Within HSE06, a (010)-oriented Al2Ca3Si2 surface (space group No. 71) (6.7 Å film) is found to have a N(E) within ~0.2 eV of E_F of 0.434 states/eV per atom.
As3BiPd4 (space group No. 44) was studied in TM, where its N(E) within ~0.2 eV of E_F equals 0.439 states/eV per atom.
ScTiIr (space group P-62m) was studied in HSE06, where its N(E) within ~0.2 eV of E_F equals 0.821 states/eV per atom.
Within HSE12+SOC, the (110) surface of Ti2TaGe (space group P4/mmm) (11.7 Å film) is found to have a N(E) within ~0.2 eV of E_F of 0.445 states/eV per atom.
Within r²SCAN, a (001)-oriented Al3Pt2Sr2 surface (space group No. 12) (6.5 Å film) (remark: doubtful) is found to have a N(E) within ~0.2 eV of E_F of 0.749 states/eV per atom.
Within PBEsol+SOC, a (0001)-oriented film of Co2Se3 (about 10 Å thick, with Cr for the outermost Co) (remark: doubtful: the cells may differ in a second way, such as a distortion that only some of them made, so their differences needn't come from the stated change) is found to have a N(E) within ~0.2 eV of E_F of 0.574 states/eV per atom.
a (010)-oriented Cd6SSe5 surface (space group No. 65) (16.8 Å film) was studied in LDA, where its N(E) within ~0.2 eV of E_F equals 0.360 states/eV per atom.
Within LDA, MgMnPtRh (space group No. 216) is found to have a N(E) within ~0.2 eV of E_F of 0.488 states/eV per atom, an average electron speed at the Fermi level of 2.714 10⁵ m/s, a spin polarization near the Fermi level of 50.07 % and a maximum local spin moment of 3.394 μ_B.